Calculated properties

With PET-OMat-S+D3(BJ) (machine-learned potential), we obtain for a neutral Ba vacancy (site 2 of 5) in Ba3Ge4 [Cmmm] (28-atom cell, Ba-rich) a formation enthalpy of 2.74 eV.
Calculations on the neutral Rh_Se defect in NaRhSe2 [R-3m] (28-atom cell, from the pure elements) with r2SCAN+rVV10 (remark: doubtful: it includes the strain energy of another functional's geometry) yield a formation enthalpy of 3.53 eV.